First-principles data

Q: What does DFT (r2SCAN) give for Sn2Ni2K (I4/mmm)?
A: The formation energy per atom is -0.06 eV atom⁻¹.

Q: What does DFT (r2SCAN) give for Si2BON3 (P61)?
A: The formation energy per atom is -1.57 eV atom⁻¹.